Calculated properties

formula & functional & remark & reaction entropy at 298 K and 1 bar [J/(mol K)] & zero-point contribution to the reaction enthalpy [kJ/mol] \\
\hline
gas-phase protolysis Cu(P(CH3)3)Cp + HCl → Cu(P(CH3)3)Cl + CpH & ωB97X-D3(BJ) & - & 17.0 & 11.7 \\
PtH2F4 + AlH3 → PtH3F3 + AlH2F (gas-phase ligand exchange) & ωB97X-D3(BJ) & a species has a lower, rearranged form & 26.1 & 1.9 \\